Calculated properties

Cu6Zn (space group R-3, No. 148), substitutional Hg impurity at the Zn site (HgZn), 1 in 4
functional: r2SCAN
lattice parameter along the a axis: 6.807 Å
unit cell dimension c: 6.274 Å
⟨d⟩ from the doped site to its 12 NNs: 2.638 Å
volumetric strain based on volume per atom: 2.389 %